formula; symmetry; case; functional; conduction-band effective mass [mₑ]
BaHf₂O₆Sr; Amm2, #38; -; PBEsol; 0.46
hexagonal yttrium oxide sulfide; P-3m1, #164; (11-20) biaxial strain, ε = -1%; PBEsol; 0.65
lithium hexafluorophosphate; R-3, #148; -; r²SCAN; 0.78
wurtzite magnesium monoxide; P6₃mc, #186; -; PW91; 0.35